First-principles data

r²SCAN ΔSCF on r²SCAN+rVV10 geometries gives a surface Zn atom (bonded to 4 O, and to Cl of the adsorbate; 1.2 Å below the adsorbate-free surface's top heavy atom; one of 2 alike) beside reacted Cl2 (split into Cl (on Zn) and Cl (on O and Zn)) on ZnO(0001) (wurtzite, hydroxylated, 5.6 bridging OH/nm²) (coverage 0.92 per nm²) (remark: its lab check passed, but had no case like this; the slab has an unscreened polarization field; other products may be lower) a final-state component of the Zn 2p3/2 CLS (referenced to the substrate line) of 0.26 eV.